* Sr₂PAt in #166, Si_P center, on 1 of 7 sublattice sites: DFT-r2SCAN net spin moment of the cell 0.997 μB, largest spin moment on one atom 0.198 μB